SrLaAsTe (space group R3m), at 300 K
functional: r2SCAN+rVV10
100 × F_cubic/F_harmonic at classical thermal displacements: 18
four-phonon scattering as a percentage of all scattering of heat-carrying phonons: 11
coherence contribution to lattice thermal conductivity in percent: 1

Rh2 Se4 Zn1 (space group Fd-3m, cubic), for T = 600 K
functional: r2SCAN
100 × F_cubic/F_harmonic at classical thermal displacements: 22
four-phonon scattering as a percentage of all scattering of heat-carrying phonons: 9
coherence contribution to lattice thermal conductivity in percent: 4

Hf2Ni2InBi (space group I-42d), at 600 K
functional: r2SCAN
100 × F_cubic/F_harmonic at classical thermal displacements: 18
four-phonon scattering as a percentage of all scattering of heat-carrying phonons: 7
coherence contribution to lattice thermal conductivity in percent: 5

Mn3Pd5 (space group Cmmm), at 300 K
functional: r2SCAN
100 × F_cubic/F_harmonic at classical thermal displacements: 18
four-phonon scattering as a percentage of all scattering of heat-carrying phonons: 8
coherence contribution to lattice thermal conductivity in percent: 5

olivine MgFeSiO4, for T = 600 K
functional: r2SCAN+U
100 × F_cubic/F_harmonic at classical thermal displacements: 20
four-phonon scattering as a percentage of all scattering of heat-carrying phonons: 11
coherence contribution to lattice thermal conductivity in percent: 21

ZrGeSe3S (space group Cmc21), at 600 K
functional: r2SCAN+rVV10
100 × F_cubic/F_harmonic at classical thermal displacements: 24
four-phonon scattering as a percentage of all scattering of heat-carrying phonons: 11
coherence contribution to lattice thermal conductivity in percent: 3

Cr1 Mo1 O6 Sn1 (space group P42nm, tetragonal), for T = 300 K
functional: r2SCAN+U
100 × F_cubic/F_harmonic at classical thermal displacements: 14
four-phonon scattering as a percentage of all scattering of heat-carrying phonons: 3
coherence contribution to lattice thermal conductivity in percent: 1

gallium fluoride (GaF3) (space group Cmcm, orthorhombic), for T = 300 K
functional: r2SCAN
100 × F_cubic/F_harmonic at classical thermal displacements: 18
four-phonon scattering as a percentage of all scattering of heat-carrying phonons: 9
coherence contribution to lattice thermal conductivity in percent: 10

Hf1 S6 Zr2 (space group C2/m, monoclinic), for T = 300 K
functional: r2SCAN+rVV10
100 × F_cubic/F_harmonic at classical thermal displacements: 17
four-phonon scattering as a percentage of all scattering of heat-carrying phonons: 7
coherence contribution to lattice thermal conductivity in percent: 2

Br1 Cd1 S2 Sb1 (space group C2/m, monoclinic), for T = 300 K
functional: r2SCAN+rVV10
100 × F_cubic/F_harmonic at classical thermal displacements: 19
four-phonon scattering as a percentage of all scattering of heat-carrying phonons: 14
coherence contribution to lattice thermal conductivity in percent: 22

magnesium oxide (MgO) (space group Ibam, orthorhombic), for T = 300 K
functional: r2SCAN
100 × F_cubic/F_harmonic at classical thermal displacements: 15
four-phonon scattering as a percentage of all scattering of heat-carrying phonons: 4
coherence contribution to lattice thermal conductivity in percent: 3

Ba1 Cr1 Cu1 Te3 (space group P21/m, monoclinic), for T = 600 K
functional: r2SCAN+rVV10
100 × F_cubic/F_harmonic at classical thermal displacements: 29
four-phonon scattering as a percentage of all scattering of heat-carrying phonons: 14
coherence contribution to lattice thermal conductivity in percent: 17

Ag1 As1 O6 V1 (space group C2/c, monoclinic), for T = 600 K
functional: r2SCAN
100 × F_cubic/F_harmonic at classical thermal displacements: 20
four-phonon scattering as a percentage of all scattering of heat-carrying phonons: 13
coherence contribution to lattice thermal conductivity in percent: 20

Bi1 Ge1 O6 Sb1 (space group P-31c, trigonal), for T = 600 K
functional: r2SCAN
100 × F_cubic/F_harmonic at classical thermal displacements: 18
four-phonon scattering as a percentage of all scattering of heat-carrying phonons: 13
coherence contribution to lattice thermal conductivity in percent: 18

Hf3 Lu4 O12 (space group P-1, triclinic), for T = 600 K
functional: r2SCAN
100 × F_cubic/F_harmonic at classical thermal displacements: 20
four-phonon scattering as a percentage of all scattering of heat-carrying phonons: 10
coherence contribution to lattice thermal conductivity in percent: 22

Ba3Sb2S7 (space group C2/c), at 600 K
functional: r2SCAN+rVV10
100 × F_cubic/F_harmonic at classical thermal displacements: 29
four-phonon scattering as a percentage of all scattering of heat-carrying phonons: 9
coherence contribution to lattice thermal conductivity in percent: 33

Ba5 S4 Se1 (space group Immm, orthorhombic), for T = 300 K
functional: r2SCAN+rVV10
100 × F_cubic/F_harmonic at classical thermal displacements: 19
four-phonon scattering as a percentage of all scattering of heat-carrying phonons: 8
coherence contribution to lattice thermal conductivity in percent: 5

tantalum triselenide (TaSe3) (space group P21/m, monoclinic), for T = 300 K
functional: r2SCAN+rVV10
100 × F_cubic/F_harmonic at classical thermal displacements: 14
four-phonon scattering as a percentage of all scattering of heat-carrying phonons: 3
coherence contribution to lattice thermal conductivity in percent: 2

stenonite (Sr2Al(CO3)F5), for T = 300 K
functional: r2SCAN
100 × F_cubic/F_harmonic at classical thermal displacements: 14
four-phonon scattering as a percentage of all scattering of heat-carrying phonons: 13
coherence contribution to lattice thermal conductivity in percent: 28

Cr1 P1 S3 Se1 (space group C2/m, monoclinic), for T = 600 K
functional: r2SCAN+rVV10
100 × F_cubic/F_harmonic at classical thermal displacements: 22
four-phonon scattering as a percentage of all scattering of heat-carrying phonons: 11
coherence contribution to lattice thermal conductivity in percent: 4

Be2 Cu1 Ga1 Te4 (space group I-42m, tetragonal), for T = 600 K
functional: r2SCAN+rVV10
100 × F_cubic/F_harmonic at classical thermal displacements: 26
four-phonon scattering as a percentage of all scattering of heat-carrying phonons: 20
coherence contribution to lattice thermal conductivity in percent: 1

Au1 La1 O3 (space group Pbcm, orthorhombic), for T = 600 K
functional: r2SCAN
100 × F_cubic/F_harmonic at classical thermal displacements: 21
four-phonon scattering as a percentage of all scattering of heat-carrying phonons: 8
coherence contribution to lattice thermal conductivity in percent: 9

F1 La3 N4 Si1 (space group Pnma, orthorhombic), for T = 600 K
functional: r2SCAN
100 × F_cubic/F_harmonic at classical thermal displacements: 20
four-phonon scattering as a percentage of all scattering of heat-carrying phonons: 12
coherence contribution to lattice thermal conductivity in percent: 36

As1 Mn1 O8 Y2 (space group I-4m2, tetragonal), for T = 600 K
functional: r2SCAN+U
100 × F_cubic/F_harmonic at classical thermal displacements: 22
four-phonon scattering as a percentage of all scattering of heat-carrying phonons: 13
coherence contribution to lattice thermal conductivity in percent: 11